Compound  Space group  Theory  E_f [eV per atom]
Hf2CS  R-3m  r2SCAN meta-GGA  -1.40
monoclinic Cd₃AsI₃  Pm  r2SCAN+rVV10  -0.50
rhombohedral Sr₄Se₃S  R3̄m  r2SCAN+rVV10  -2.41
CaIn2O4  Cm  HSE06 hybrid DFT  -1.94